{"compound": "Zr2O", "space_group": "P-31m", "system": "neutral Zr vacancy defect (Vac_Zr), 27-atom supercell", "method": "r2SCAN", "density of states within about 0.4 eV of the Fermi energy [states/eV per atom]": 0.581}
{"compound": "In3Te4", "space_group": "R-3m", "system": "As incorporated on the In sublattice (As_In) (site 1 of 2), substituted fraction x = 1/12", "method": "r2SCAN", "density of states within about 0.4 eV of the Fermi energy [states/eV per atom]": 0.263}
{"compound": "Sc2C", "space_group": "P-3m1", "system": "Ca incorporated on the Sc sublattice (Ca_Sc), substituted fraction x = 1/18", "method": "HSE06", "density of states within about 0.4 eV of the Fermi energy [states/eV per atom]": 0.527}
{"compound": "SnSi2Ge3", "space_group": "P21", "method": "LDA", "density of states within about 0.4 eV of the Fermi energy [states/eV per atom]": 0.090}
{"compound": "Ta2W3Mo2", "space_group": "C2/m", "system": "neutral N interstitial (N_i), 28-atom supercell", "method": "optB88-vdW", "density of states within about 0.4 eV of the Fermi energy [states/eV per atom]": 0.542}
{"compound": "Zr2Co", "space_group": "I4/mcm", "system": "Hf substituting for Zr, 1 in 16", "method": "r2SCAN", "density of states within about 0.4 eV of the Fermi energy [states/eV per atom]": 1.023}
{"compound": "MgY2CoC", "space_group": "P4/mmm", "system": "Pd incorporated on the Co sublattice (Pd_Co), substituted fraction x = 1/6", "method": "r2SCAN+SOC", "density of states within about 0.4 eV of the Fermi energy [states/eV per atom]": 0.573}
{"compound": "Zr2ZnPd8Ag", "space_group": "I4mm", "system": "large pair separation", "method": "GAM", "density of states within about 0.4 eV of the Fermi energy [states/eV per atom]": 0.219}
{"compound": "Ti6AuAs2", "space_group": "P31m", "method": "PBEsol", "density of states within about 0.4 eV of the Fermi energy [states/eV per atom]": 0.776}
{"compound": "Ti2VC", "space_group": "P63/mmc", "system": "neutral C vacancy, 32-atom cell", "method": "HSE03", "remark": "doubtful: the cells may differ in a second way, such as a distortion that only some of them made, so their differences needn't come from the stated change", "density of states within about 0.4 eV of the Fermi energy [states/eV per atom]": 0.749}
{"compound": "CoAl5", "space_group": "I4/mcm", "system": "Mn incorporated on the Co sublattice (Mn_Co), substituted fraction x = 1/4", "method": "HSE06", "density of states within about 0.4 eV of the Fermi energy [states/eV per atom]": 0.289, "spin polarization near the Fermi level [%]": -14.93, "total spin moment per cell [μB]": 2.312, "largest single-site spin moment (m_max) [μB]": 2.679}
{"compound": "TiCuAl6", "space_group": "Cmmm", "method": "HISS", "density of states within about 0.4 eV of the Fermi energy [states/eV per atom]": 0.229}